First-principles data

1. Co2Ni2SiGe [P3m1]: SevenNet-l3i5 (machine-learned potential) bulk modulus 213 GPa
2. rock-salt InN [Fm-3m]: revPBE bulk modulus 152 GPa [experimental value: bulk modulus = 170 GPa (rocksalt)]